ferroelectric Pca2_1 Hf0.5Zr0.5O2(001) film sandwiched between Ti-terminated TiN(111) electrodes under short-circuit conditions, 8 cation planes thick, ordered alloy, rock-salt TiN strained to fit the film, abrupt single-domain model, polarization counted from cubic fluorite, with Nb in place of all the outermost cations and 1/2 O added for each outermost cation at its top interface, polarized toward the top interface, planes counted from the interface that the polarization points away from
functional: r²SCAN+rVV10
remark: not checked against measurements
electronic density of states D(E_F) in cation layer 7: 0.023 per eV per cation
electronic density of states D(E_F) in cation layer 8: 0.33 per eV per cation